When an O atom (bonded to 2 Ga and 1 Zn; 3.12 Å from the defect) at interstitial H (charge +1; as a hydroxyl; nearest metals Ga at 2.5 Å, Zn at 2.6 Å, Ga at 3.2 Å, Zn at 3.3 Å and Ga at 3.3 Å) in Ga-Zn-O in the amorphous phase (Ga:Zn at. ratio 2:1) is calculated with r2SCAN (remark: not checked against measurements; a learned potential made the glass; includes a lasting rearrangement of the glass; without the cell's charged background, about 0.2 eV higher per unit of positive charge; with the core hole its sign may differ), the initial-state O 1s binding-energy shift (relative to its element's mean in the defect-free film) is 0.13 eV and the initial-state O 1s binding-energy shift (relative to the same atom without the defect) is 0.07 eV.

We ran r2SCAN on an O atom (bonded to 3 Ga; to 4 Ga without the defect; 1.76 Å from the defect) at interstitial H (charge -1; as a hydroxyl; nearest metals Ga at 2.3 Å, Ga at 2.3 Å, Ga at 2.4 Å, Ga at 2.5 Å and Ga at 2.9 Å) in amorphous Ga2O3 (remark: not checked against measurements; a learned potential made the glass; metals trap two of the electrons; includes a lasting rearrangement of the glass; without the cell's charged background, about 0.2 eV higher per unit of positive charge; with the core hole its sign may differ) and found that its initial-state O 1s binding-energy shift (relative to its element's mean in the defect-free film) is -0.16 eV and its initial-state O 1s binding-energy shift (relative to the same atom without the defect) is 0.09 eV.

We ran r2SCAN on an O atom (neighbours In at 2.08 Å (which has 5 O), In at 2.12 Å (4 O), In at 2.38 Å (4 O); H at 2.25 Å; 2.16 Å from the defect) at an O vacancy with one H 3.5 Å away (charge -1; as H on metal; the missing O was bonded to 3 In and 1 Ga; the metals nearest to the vacant site are In at 1.6 Å, In at 1.8 Å, In at 2.2 Å, Zn at 3.5 Å and Ga at 3.6 Å) in amorphous InGaZnO4 (remark: not checked against measurements; a learned potential made the glass; metals trap two of the electrons, and in HSE06 such forms are almost never as stable as charge +1; without the cell's charged background, about 0.2 eV higher per unit of positive charge; with the core hole its sign may differ) and found that its initial-state O 1s binding-energy shift (relative to its element's mean in the defect-free film) is -0.62 eV and its initial-state O 1s binding-energy shift (relative to the same atom without the defect) is -0.59 eV.

When an O atom (bonded to 1 In and 2 Ga; 3.55 Å from the defect) at an O vacancy (charge 0; the missing O was bonded to 1 In and 2 Ga; nearest metals Ga at 1.3 Å, Ga at 1.4 Å, In at 2.6 Å, Ga at 3.3 Å and In at 3.7 Å) in In-Ga-O in the amorphous phase (In:Ga at. ratio 1:5) is calculated with r2SCAN (remark: not checked against measurements; a learned potential made the glass; with the core hole its sign may differ), the initial-state O 1s binding-energy shift (relative to its element's mean in the defect-free film) is -0.18 eV and the initial-state O 1s binding-energy shift (relative to the same atom without the defect) is 0.17 eV.

When an O atom (bonded to 2 Ga and 1 Zn; 2.78 Å from the defect) at an O vacancy holding one H (charge +1; as H on metal; the missing O was bonded to 2 Ga and 1 Zn; nearest metals Ga at 1.8 Å, Ga at 1.9 Å, Zn at 2.6 Å, Zn at 2.9 Å and Ga at 3.3 Å) in Ga-Zn-O in the amorphous phase (Ga:Zn at. ratio 1:1) is calculated with r2SCAN (remark: not checked against measurements; a learned potential made the glass; without the cell's charged background, about 0.2 eV higher per unit of positive charge; with the core hole its sign may differ), the initial-state O 1s binding-energy shift (relative to its element's mean in the defect-free film) is 0.17 eV and the initial-state O 1s binding-energy shift (relative to the same atom without the defect) is -0.06 eV.

We ran r2SCAN on an O atom (bonded to 3 Ga; 2.68 Å from the defect) at an O vacancy holding one H (charge -1; as H on metal; the missing O was bonded to 1 Ga and 3 Zn; nearest metals Zn at 1.8 Å, Zn at 1.9 Å, Zn at 1.9 Å, Ga at 2.3 Å and Zn at 3.2 Å) in Ga-Zn-O in the amorphous phase (Ga:Zn at. ratio 1:2) (remark: not checked against measurements; a learned potential made the glass; metals trap two of the electrons, and in HSE06 such forms are almost never as stable as charge +1; without the cell's charged background, about 0.2 eV higher per unit of positive charge; with the core hole its sign may differ) and found that its initial-state O 1s binding-energy shift (relative to its element's mean in the defect-free film) is 0.66 eV and its initial-state O 1s binding-energy shift (relative to the same atom without the defect) is -0.25 eV.

When an O atom (bonded to 4 In; 3.02 Å from the defect) at interstitial H (charge -1; as a hydroxyl; nearest metals Zn at 2.5 Å, Zn at 2.6 Å, Zn at 2.6 Å, Ga at 2.7 Å and In at 2.7 Å) in amorphous In-Ga-Zn-O (In:Ga:Zn = 2:1:3) is calculated with r2SCAN (remark: not checked against measurements; a learned potential made the glass; it may ionize in a larger cell; metals trap two of the electrons, and in HSE06 such forms are almost never as stable as charge +1; without the cell's charged background, about 0.2 eV higher per unit of positive charge; with the core hole its sign may differ), the initial-state O 1s binding-energy shift (relative to its element's mean in the defect-free film) is 0.23 eV and the initial-state O 1s binding-energy shift (relative to the same atom without the defect) is 0.07 eV.

When an O atom (bonded to 3 Ga and 1 Zn; 3.46 Å from the defect) at interstitial H (charge -1; as a hydroxyl; nearest metals Ga at 2.4 Å, In at 2.4 Å, Ga at 2.5 Å, Zn at 2.6 Å and Ga at 2.7 Å) in amorphous In-Ga-Zn-O (In:Ga:Zn = 1:4:1) is calculated with r2SCAN (remark: not checked against measurements; a learned potential made the glass; metals trap two of the electrons, and in HSE06 such forms are almost never as stable as charge +1; without the cell's charged background, about 0.2 eV higher per unit of positive charge; with the core hole its sign may differ), the initial-state O 1s binding-energy shift (relative to its element's mean in the defect-free film) is 0.20 eV and the initial-state O 1s binding-energy shift (relative to the same atom without the defect) is 0.08 eV.

When an O atom (bonded to 2 Ga and 1 Zn; to 2 Ga and 2 Zn without the defect; 1.80 Å from the defect) at an O vacancy holding two H (charge +2; as one H on metal and a hydroxyl; the missing O was bonded to 2 Ga and 1 Zn; nearest metals Ga at 1.6 Å, Zn at 2.7 Å, Ga at 2.8 Å, Ga at 2.8 Å and Ga at 3.1 Å) in amorphous In-Ga-Zn-O (In:Ga:Zn = 1:2:1) is calculated with r2SCAN (remark: not checked against measurements; a learned potential made the glass; without the cell's charged background, about 0.2 eV higher per unit of positive charge; with the core hole its sign may differ), the initial-state O 1s binding-energy shift (relative to its element's mean in the defect-free film) is 0.77 eV and the initial-state O 1s binding-energy shift (relative to the same atom without the defect) is -0.03 eV.

When an O atom (bonded to 4 In; 2.85 Å from the defect) at an O vacancy holding one H (charge +1; as H on metal; the missing O was bonded to 2 In and 1 Zn; nearest metals Zn at 1.9 Å, In at 2.2 Å, In at 2.6 Å, Zn at 2.7 Å and In at 3.3 Å) in In-Zn-O in the amorphous phase (In:Zn at. ratio 5:1) is calculated with r2SCAN (remark: not checked against measurements; a learned potential made the glass; includes a lasting rearrangement of the glass; without the cell's charged background, about 0.2 eV higher per unit of positive charge; with the core hole its sign may differ), the initial-state O 1s binding-energy shift (relative to its element's mean in the defect-free film) is -0.05 eV and the initial-state O 1s binding-energy shift (relative to the same atom without the defect) is -0.08 eV.

When an O atom (bonded to 2 In and 1 Ga; to 2 In, 1 Ga and 1 Zn without the defect; 2.85 Å from the defect) at an O vacancy (charge 0; the missing O was bonded to 2 In, 1 Ga and 1 Zn; nearest metals Zn at 1.4 Å, In at 1.8 Å, In at 2.3 Å, Ga at 2.7 Å and Ga at 3.8 Å) in amorphous In-Ga-Zn-O (In:Ga:Zn = 2:3:1) is calculated with r2SCAN (remark: not checked against measurements; a learned potential made the glass; with the core hole its sign may differ), the initial-state O 1s binding-energy shift (relative to its element's mean in the defect-free film) is 0.02 eV and the initial-state O 1s binding-energy shift (relative to the same atom without the defect) is -0.39 eV.